formula	space group	case	observed	method	remark	result
Al$_{2}$As$_{4}$Ca$_{3}$	C2/c	mobile holes (h⁺)	-	HSE06+SOC	-	maximum PF/τ at 300 K 2.8 ×10¹⁰ W/(m K² s); maximum PF/τ at 600 K 7.4 ×10¹⁰ W/(m K² s); maximum PF/τ at 900 K 13 ×10¹⁰ W/(m K² s)
AlNaO$_{8}$Si$_{3}$	P$\bar{1}$	-	-	DFT (r2SCAN)	without LO-TO splitting	top zone-centre optical mode 1167 cm⁻¹
Ca$_{2}$MgNSb	P4/mmm	-	-	HSE06+SOC	-	intrinsic thermopower at 300 K with a scattering rate proportional to the density of states -45 μV K⁻¹; intrinsic thermopower at 600 K with a scattering rate proportional to the density of states -44 μV K⁻¹; intrinsic thermopower at 900 K with a scattering rate proportional to the density of states -41 μV K⁻¹
U2RuC2	I4/mmm	-	-	DFT (r2SCAN)	-	V/N 14.9 Å³ per atom
Au$_{2}$CuF$_{6}$	C2/c	-	-	DFT (r2SCAN)	has imaginary modes; without LO-TO splitting	top zone-centre optical mode 583 cm⁻¹
Al$_{5}$N$_{3}$O$_{3}$	Pmm2	-	-	DFT (r2SCAN)	-	low-frequency dielectric constant 6.7
rock-salt lanthanum arsenide	-	-	bulk modulus = 92 GPa	r²SCAN+rVV10	-	rate of change of the top mode's frequency with pressure 3.5 cm-1/GPa; −d ln ω$_{max}$/d ln V 2.00; min. Grüneisen γ (modes ≥ 50 cm-1) 2.0; elastic bulk modulus 72 GPa
CoCrO$_{4}$ (cobalt chromate)	Cmcm	T/K = 300	-	r²SCAN+U	-	ω at 50% κ$_{ph}$ accumulation 78 cm⁻¹; ω at 90% κ$_{ph}$ accumulation 183 cm⁻¹
CrCu$_{2}$S$_{4}$	I$\bar{4}$2m	T/K = 600	-	r²SCAN+rVV10	-	lattice contribution to the thermal conductivity parallel to a 5.3 W/m-K; κ$_{lat}$ (b axis) 5.3 W/m-K; c-axis lattice thermal conductivity 0.99 W/m-K
smithsonite (ZnCO3)	R-3c	-	-	DFT (r2SCAN)	-	maximum polar LO phonon wavenumber 1576 cm⁻¹
ordered CdTe$_{0.5}$S$_{0.5}$	I$\bar{4}$2d	CB electrons	-	HSE06+SOC	-	Seebeck coefficient at 900 K and a carrier concentration of 1e+18 cm⁻³ -380 μV K⁻¹; Seebeck coefficient at 900 K and a carrier concentration of 1e+19 cm⁻³ -194 μV K⁻¹; Seebeck coefficient at 900 K and a carrier concentration of 1e+20 cm⁻³ -67 μV K⁻¹
barium tungstate-II	-	mobile holes (h⁺)	-	HSE06+SOC	The holes are so heavy that they may hop rather than move in bands, which the calculation assumes	Seebeck coefficient at 900 K and a carrier concentration of 1e+18 cm⁻³ 811 μV K⁻¹; Seebeck coefficient at 900 K and a carrier concentration of 1e+19 cm⁻³ 613 μV K⁻¹; Seebeck coefficient at 900 K and a carrier concentration of 1e+20 cm⁻³ 415 μV K⁻¹; Seebeck coefficient at 900 K and a carrier concentration of 1e+21 cm⁻³ 220 μV K⁻¹